DFT results

Calculations on solid Ta(dmamp)2(NtBu)Cl (crystalline molecular solid, P21/c symmetry, primitive-cell Z = 4) with rev-vdW-DF2 yield a shortest intermolecular Ta···C distance of 4.14 Å.